First-principles data

We ran DFT (PBEsol) on silver niobate (AgNbO3) (#161) and found that its ρ_calc is 6.884 g/cm^3, its mean distance to the closest neighbouring atom is 1.993 angstrom, its lattice parameter a is 5.479 angstrom, its lattice constant c is 13.85 angstrom and its ⟨d⟩ from the Ag site to its 6 NNs is 2.544 angstrom. As measured, AgNbO3 (phase not stated) has a density of 6.8 g/cm³ (theoretical (X-ray) density).
When rock-salt cadmium sulfide (#225) (under an applied pressure of 3 GPa) is calculated with DFT (PBE), the ρ_calc is 5.988 g/cm^3, the mean distance to the closest neighbouring atom is 2.716 angstrom and the minimum Cd–neighbor distance d_min is 2.716 angstrom. Experimentally, CdS (phase not stated) at ambient pressure has a density of 4.82 g/cm³ (single crystal, hexagonal, class 6mm).